Computed values

crystal & space group & method & modulus of rigidity [GPa] & elastic modulus [GPa] \\
\hline
Bi13O20 & I23 & r2SCAN meta-GGA & 33 & 83 \\
Mg5Pt5Sb & P3m1 & r2SCAN+rVV10 & 28 & 77 \\